formula; symmetry; theory; remark; total-energy difference E − E_I41md [meV per atom]
niobium monophosphide (NbP); P-6m2, #187; r2SCAN meta-GGA; doubtful: it includes the strain energy of another functional's geometry; 6.84
tantalum monoarsenide (TaAs); F-43m, #216; PET-OMat-S (machine-learned potential); -; 1058